Calculations on Cu$_{2}$Mn$_{2}$O$_{7}$ (C2/c, #15) with r²SCAN+U yield a volume of 12.4 Å³/atom.
Calculations on HfAg$_{2}$Zn$_{9}$ (R$\bar{3}$m, #166) with r²SCAN yield a volume of 15.1 Å³/atom.
With r²SCAN+rVV10, we obtain for La$_{3}$Pt$_{2}$ (R$\bar{3}$m, #166) a volume of 31.5 Å³/atom.
With r²SCAN, we obtain for Y8As3S4 (C2/m) a volume of 23.8 Å³/atom.
With r²SCAN+U+rVV10, we obtain for K$_{4}$VBr$_{6}$ (R$\bar{3}$c, #167) a volume of 31.4 Å³/atom.
With r²SCAN, we obtain for Ca$_{2}$Ni$_{5}$Cu$_{5}$ (Pmmm, #47) a volume of 13.9 Å³/atom.
With r²SCAN, we obtain for Sc3As (Cmcm) a volume of 21.6 Å³/atom.
With r²SCAN, we obtain for La$_{2}$Ni$_{2}$Zn (Immm, #71) a volume of 20.3 Å³/atom.
With r²SCAN, we obtain for NaPd6Si4 (P-6m2) a volume of 15.1 Å³/atom.
Calculations on MgIn$_{2}$ (Immm, #71) with r²SCAN yield a volume of 24.0 Å³/atom.
Calculations on C$_{5}$H$_{6}$LiN$_{3}$O$_{3}$ (P2$_{1}$/c, #14) with r²SCAN+rVV10 yield a volume of 8.5 Å³/atom.
Calculations on ordered Zr$_{0.5}$Ti$_{0.5}$Zn (P4/mmm, #123) with r²SCAN yield a volume of 16.7 Å³/atom.